First-principles data

compound & symmetry & case & functional & remark & static dielectric constant \\
\hline
Ti2Pt2GeSn & R3m & - & DFT (PBEsol) & doubtful & 24.9 \\
CaNNbO$_2$ & P4mm, No. 99 & - & DFT (PBEsol) & - & 22.7 \\
Mg2Nb2O7 & C2/m & - & DFT (PBEsol) & - & 18.8 \\
CuOSeY & P4/nmm, No. 129 & at 2.5 GPa & N12 & - & 18.0 \\
IrPTe & P213 & - & DFT (PBEsol) & - & 23.9 \\
Ba$_4$BrI$_4$P & C2/m, No. 12 & -1.6% biaxial strain in the (100) plane & DFT (r2SCAN) & - & 8.2 \\
zinc hafnium nitride ZnHfN$_2$ & R$\bar{3}$m, No. 166 & - & DFT (PBEsol) & doubtful: two programs disagree under PBEsol & 27.6 \\
In$_2$S$_2$Te & I4$_1$md, No. 109 & - & r2SCAN+D3(BJ) & - & 8.2 \\
ordered Hg$_{0.2}$Zn$_{0.8}$S & I$\bar{4}$, No. 82 & +1.6% biaxial strain in the (001) plane & DFT (r2SCAN) & - & 10.5 \\
Be2ZnSe3 & Cc & +1.2% biaxial strain in the (001) plane & DFT (r2SCAN) & - & 8.4 \\
Fr2AgInCl6 & Fm-3m, cubic & - & DFT (r2SCAN) & - & 8.3 \\
ordered Cs$_{0.5}$K$_{0.5}$AgO$_2$ & C2, No. 5 & -1% biaxial strain in the (001) plane & DFT (PBEsol) & - & 6.9 \\
ordered Mg$_{0.4}$Cd$_{0.6}$Te & I$\bar{4}$m2, No. 119 & +1.6% uniaxial strain along [100] & DFT (r2SCAN) & - & 9.2 \\
ordered Mg$_{0.5}$Hg$_{0.5}$F$_2$ & P4/mmm, No. 123 & - & DFT (PBEsol) & - & 12.1 \\
TaPO5 & P4/nmm & at 5 GPa & DFT (r2SCAN) & - & 12.3 \\
lithium cadmium aluminum sulfide LiCdAlS$_3$ & Cm, No. 8 & - & DFT (PBEsol) & - & 7.9 \\
AsClSr$_2$ & R$\bar{3}$m, No. 166 & +3% biaxial strain in the (0001) plane & DFT (LDA) & - & 15.4 \\
RbSbO2 & C2/c & - & r2SCAN+D4 & - & 9.2 \\
ordered Mg$_{0.5}$Zn$_{0.25}$Cd$_{0.25}$S & I$\bar{4}$, No. 82 & - & DFT (PBEsol) & - & 7.9 \\
Cl$_2$HK$_3$ & P$\bar{3}$m1, No. 164 & - & DFT (PBEsol) & - & 6.3 \\
rubidium strontium cadmium sulfide Rb$_2$SrCd$_2$S$_4$ & C2/m, No. 12 & - & r2SCAN+D3(BJ) & - & 9.3 \\
calcium cadmium aluminum selenide CaCd$_2$Al$_2$Se$_6$ & P1, No. 1 & on the lattice of CaMg2Al2Se6 & DFT (r2SCAN) & - & 9.0 \\
aluminum tetraoxycarbide (Al$_4$CO$_4$) & Cmc2$_1$, No. 36 & +1% biaxial strain in the (001) plane & DFT (PBEsol) & - & 6.4 \\
BeCdSeTe & Pmm2 & +1% uniaxial strain along [001] & DFT (PBEsol) & doubtful & 10.9 \\
Ba$_2$H$_2$Se & P$\bar{3}$m1, No. 164 & at 4 GPa & DFT (PBEsol) & - & 9.7 \\
K2AlInO4 & P2/m & - & DFT (r2SCAN) & - & 12.1 \\
ordered Rb$_{0.5}$Li$_{0.5}$Cl & P4/nmm, No. 129 & - & DFT (r2SCAN) & - & 6.8 \\
Ca$_2$HgSSe$_2$ & Cmc2$_1$, No. 36 & - & DFT (r2SCAN) & - & 11.9 \\
strontium yttrium selenide SrY$_2$Se$_4$ & Fd$\bar{3}$m, No. 227 & - & DFT (PBEsol) & - & 12.9 \\
zinc indium aluminum sulfide ZnInAlS$_4$ & I$\bar{4}$, No. 82 & - & DFT (PBEsol) & - & 9.0 \\
ordered Mo$_{0.75}$W$_{0.25}$O$_3$ & P1, No. 1 & +3% biaxial strain in the (001) plane, other dimensions held & DFT (PBEsol) & - & 15.3 \\
ordered CaSe$_{0.25}$Te$_{0.75}$ & Cmmm, No. 65 & +1.5% uniaxial strain along [010] & DFT (r2SCAN) & - & 12.4 \\